DFT results

Task: estimate the WC result for CaLa3In4 in I4mm, tetragonal.
Answer: electronic density of states at the Fermi level N(EF) 0.952 states/eV per atom

Q: What does CHGNet 0.3.0 (machine-learned potential) give for YSc2N3 in P-3m1 (-2% biaxial strain in the (10-10) plane)?
A: The E(ε) − E(0) is 9.065 meV/atom and the mean in-plane stress σ∥ (positive = tensile) is -5.970 GPa.

Q: What does vdW-DF-C09 give for WVC2 in Pmm2, orthorhombic (under biaxial strain of -1.5% in the (100) plane)?
A: The computed band-gap energy is 0.00 eV.

Q: What does SevenNet-0 (machine-learned potential) give for In2GaAlO6 in R3, rhombohedral (remark: without LO-TO splitting)?
A: The maximum zone-center phonon frequency (no LO-TO splitting) is 625 cm-1.